Formula & Space group & System & Functional & Remark & Work function Φ [eV] \\
\hline
MnPd8 & I4/mmm & (1 1 0) facet, 11.6 Å thick film & mBEEF & doubtful & 4.93 \\
Hf8Sn & I4/mmm & (1 0 0) facet, 9.5 Å thick film & DFT-PBEsol & - & 3.63 \\
Rh2NiZn3 & P-3m1 & (10-10) surface, 10.8 Å film & BEEF-vdW & - & 4.78 \\
Mg2PdAu6 & C2/m & (0 1 0) facet, 5.9 Å thick film & rev-vdW-DF2 & - & 4.91 \\
Y3GaSi3 & Imm2 & (0 1 0) facet, 10.4 Å thick film & DFT-PBEsol & - & 3.85 \\
Nb3Au & P4/mmm & (1 1 0) facet, 11.9 Å thick film & WC & - & 4.50 \\
V2TaNb2C5 & C2/m & (1 1 0) facet, 11.6 Å thick film & SG4 & - & 4.10 \\
SrPd2Ge2 & I4/mmm & (1 0 0) facet, 4.4 Å thick film & DFT-r2SCAN & - & 3.66 \\